DFT results

Within transition-state theory with Eckart tunneling on ωB97M-V//ωB97X-D3(BJ), the gas-phase ligand exchange Ru(CH3)Cp(CO)2 + AlH3 → RuHCp(CO)2 + AlH2(CH3) (remark: not checked against measurements) is found to have a log10 of the reaction probability per collision (100 °C, high-pressure limit) of -15.9, a log10 of the reaction probability per collision (200 °C, high-pressure limit) of -13.5, a log10 of the reaction probability per collision (300 °C, high-pressure limit) of -11.9 and a log10 of the reaction probability per collision (400 °C, high-pressure limit) of -10.7.
*MoO(OH)Br$_2$ → *MoO$_2$Br$_2$ + *H over Mo(110) was studied in harmonic transition-state theory on optB88-vdW//rev-vdW-DF2 (remark: the same calculation in rev-vdW-DF2 missed its lab check on barriers), where its log10 of the forward rate constant in s⁻¹ (200 °C) equals 8.9, its log10 of the forward rate constant in s⁻¹ (300 °C) equals 9.6, its log10 of the forward rate constant in s⁻¹ (400 °C) equals 10.1 and its log10 of the backward rate constant in s⁻¹ (300 °C, per site at unit coverages) equals -0.2.
An O atom (neighbours Zn at 1.84 Å (which has 3 O), Zn at 2.01 Å (4 O), Zn at 2.08 Å (4 O), Zn at 2.35 Å (5 O); 3.54 Å from the defect) at an O vacancy (charge +2; the missing O was bonded to 1 In and 3 Zn; nearest metals In at 2.1 Å, Zn at 2.3 Å, Zn at 2.7 Å, Zn at 3.1 Å and Zn at 3.2 Å) in amorphous indium-zinc oxide (1:3 In:Zn) was studied in r2SCAN ΔSCF (remark: not checked against measurements; a learned potential made the glass; without the cell's charged background, about 0.2 eV higher per unit of positive charge), where its core-level O 1s binding-energy shift (relative to its element's mean in the defect-free film) equals 0.10 eV.
Within r2SCAN+rVV10//rev-vdW-DF2, the loss of one H atom from adsorbed ScHCl$_2$ to the Al/Sc-terminated Al$_3$Sc(111) surface, leaving ScCl$_2$* and H* (remark: this method puts whole depositions too far uphill) is found to have a reaction energy (each species adsorbed separately) of -0.15 eV.
A carbon-on-selenium substitution (CSe) in 2H-WSe$_2$ was studied in DD-RSH-CAM, where its zero phonon line (hole capture at charge -1) equals 0.84 eV, its relaxation energy (hole capture at charge -1) equals 0.07 eV, its emission peak if radiative (hole capture at charge -1) equals 0.76 eV and its emission width at 300 K (hole capture at charge -1) equals 0.15 eV.
Mg on Si's site next to a vacancy of N in beta-Si3N4 [P63/m] (charge -2, spin 1/2, on the N site with 3 Si at a mean 1.73 Å, about Cs symmetry, nucleus: Si with 3 N at 1.78 Å, with the most spin) was studied in HSE06, where its net spin on the atom (in its Voronoi cell) equals 0.297 electrons, its net s spin on the atom (in its PAW sphere) equals 0.089 electrons, its net p spin on the atom (in its PAW sphere) equals 0.093 electrons and its net d spin on the atom (in its PAW sphere) equals 0.004 electrons.
Within r2SCAN, In on Hf's site next to a vacancy of O in monoclinic HfO2 [P21/c] (on the O site with 3 Hf neighbours at a mean 2.08 Å, net spin 0 μB at charge +1 and 1 μB at charge 0) (remark: one charge is never the lowest (negative U); this method missed its lab check) is found to have a transition level above valence band (+1/0) of 2.96 eV and a transition level below conduction band (+1/0) of 1.63 eV.
Within optB86b-vdW on r2SCAN geometries, interstitial silver (Ag$_{\mathrm{i}}$) diffusion in Zr [P6$_3$/mmc, #194] (remark: not checked against measurements) is found to have a solution energy at the highest saddle (against bulk Ag) of 2.61 eV.
Within HSE06 on r2SCAN+rVV10 geometries, the polar Pca2₁ phase of ZrO$_2$ with 3.12 cat.% Ca and compensating vacancies on 1.56% of O sites (film orientation (111), -3% biaxial strain, Zr$_{31}$CaO$_{63}$ simulation cell, one quasi-random structure) (remark: not checked against measurements) is found to have a calculated band gap (counting any defect levels) of 5.11 eV.
the 180° domain wall on (010) in polar orthorhombic (Pca21) ZrO2 (with the tetragonal pattern reversed and the polar layers in register, which is locally Pbca, strained across the polar axis by 0% along a and +3% along b) was studied in HSE06 on r2SCAN+rVV10 geometries (remark: not checked against measurements), where its calculated band gap (of a single domain, on the supercell's k-mesh) equals 5.44 eV, its calculated band gap (with the walls, on the supercell's k-mesh) equals 5.31 eV, its valence band edge relative to a single domain's equals -0.01 eV and its conduction band edge relative to a single domain's equals -0.14 eV.
interstitial hydrogen near the interfaces of a Hf$_{0.5}$Zr$_{0.5}$O$_2$/SiO$_2$ bilayer dielectric on Si(001) (2.0 Å into the amorphous Hf0.5Zr0.5O2 from interface 3, the second interface of SiO2 with Hf0.5Zr0.5O2, bonded to 1 O at charge +1, bonded to 1 Hf + 1 Zr at charge -1) was studied in TASK (remark: one site in one model; shallow levels aren't counted; its depth differs with its charge), where its stable charge with the Fermi level at the VBM of Si equals 1 e and its stable charge with the Fermi level at the CBM of Si equals -1 e.
the reaction Ir(Me-amd)(CO)2* + O* → Ir(CH3NC(CH3)NCH2)(CO)2* + OH* on Ir(111) (Me-amd: N,N'-dimethylacetamidinate) was studied in r2SCAN+rVV10//rev-vdW-DF2 (remark: this method puts whole depositions too far uphill), where its reaction energy (each species adsorbed separately) equals -0.20 eV.
A magnesium–hydrogen defect pair (Mg$_{\mathrm{Si}}$–H$_{\mathrm{i}}$) in 4H-SiC [P6$_3$mc, #186] (4H polytype, charge +1, spin 1, on the quasi-cubic site of Si, about Cs symmetry, nucleus: Mg with 4 C at 2.10 to 2.16 Å, part of the defect, 2.13 Å from the atom with the most spin) was studied in HSE06 (remark: the isotropic part lacks core polarization), where its isotropic ²⁵Mg hyperfine coupling a equals 12.8 MHz and its axial ²⁵Mg hyperfine coupling b (A∥ = a + 2b) equals 1.66 MHz.
A C atom (bonded to 3 H and C) of gaseous butylamine (BuNH2) (single molecule in vacuum) was studied in RPBE ΔSCF on r2SCAN+rVV10 geometries, where its core-level C 1s binding energy (from the vacuum level, calibrated to one measured line) equals 290.51 eV and its core-level C 1s binding-energy shift (relative to C bonded to 4 H in gaseous CH4) equals -0.33 eV.
*CH$_3$CH$_2$CH$_2$ → *CH$_3$CH$_2$CH + *H over Ni(111) was studied in harmonic transition-state theory on r2SCAN+rVV10//rev-vdW-DF2 (remark: the same calculation in rev-vdW-DF2 missed its lab check on barriers), where its log10 of the forward rate constant in s⁻¹ (200 °C) equals 9.0, its log10 of the forward rate constant in s⁻¹ (300 °C) equals 9.8, its log10 of the forward rate constant in s⁻¹ (400 °C) equals 10.3 and its log10 of the backward rate constant in s⁻¹ (300 °C, per site at unit coverages) equals 7.4.
the gas-phase dissociative ionization e⁻ + AlMe2(O2CH) → AlMe2⁺ + O2CH + 2 e⁻ was studied in PBE0-D3(BJ)//ωB97X-D3(BJ) (remark: not checked against measurements), where its thermochemical threshold energy at 0 K equals 11.94 eV.